First-principles data

[GGA-PBEsol] rhombohedral Cs5CuAs2 in R-3m, (10-10) surface plane, 5.3 Å thick film: surface energy = 0.2 J/m²
[r²SCAN] monoclinic ordered Mg2.5Zn0.5In in C2/m, point defect Sn_In, substituted fraction x = 1/8: substitution energy = 0.1 eV